First-principles data

Al5Ni5La2 in Pm / r2SCAN meta-GGA / volume 16 Å^3/atom
AuPt9Hf2 in P4/mmm / r2SCAN meta-GGA / absorption cross section per particle volume (C_abs/V) for a small sphere immersed in water, 400 to 700 nm 11 μm²/μm³ / absorption cross section per particle volume (C_abs/V) for a small sphere immersed in water, 700 to 1350 nm 4.2 μm²/μm³
Zr5Si2Sb2 in Cmce / r2SCAN meta-GGA / 4d-projected local density of states at the Fermi level per eV per zirconium atom 0.71 / 3p-projected local density of states at the Fermi level per eV per silicon atom 0.096 / 5s-projected local density of states at the Fermi level per eV per antimony atom 0.009 / 5p-projected local density of states at the Fermi level per eV per antimony atom 0.11
HgBr2 in Cmc2_1 / r2SCAN+rVV10 / E_form -0.5 eV per atom; vs experiment: formation enthalpy = -170.7 kJ/mol, or -0.5897 eV/atom (298 K)
InTb2Ge2 in P4/mbm / r2SCAN meta-GGA / 4s-projected electron count per Ge site in the occupied bands 1.3 / centre of gravity of the occupied Ge 4s states with respect to the Fermi energy -8.96 eV / 4p-projected electron count per Ge site in the occupied bands 2.9 / centre of gravity of the occupied Ge 4p states with respect to the Fermi energy -3.09 eV
Ga3In2Ag8 in P2/m / r2SCAN meta-GGA / 4s-projected electron count per Ga site in the occupied bands 1.3 / centre of gravity of the occupied Ga 4s states with respect to the Fermi energy -6.13 eV / 4p-projected electron count per Ga site in the occupied bands 2.3 / centre of gravity of the occupied Ga 4p states with respect to the Fermi energy -3.68 eV
Zr5Ge3B in P63/mcm / r2SCAN meta-GGA / Re(ε) at 633 nm 13 / imaginary permittivity ε″ at 633 nm 18
UBrF2 in Cmcm / r2SCAN+U / net magnetization 0.8 μB/atom